Computed values

* Pb8SeS5Te2 in Fmm2: vdW-DF-cx (remark: doubtful: it includes the strain energy of another functional's geometry) mixing energy relative to Pb4Se3Te and Pb4S3Te in the Fmmm structure 14.68 meV atom⁻¹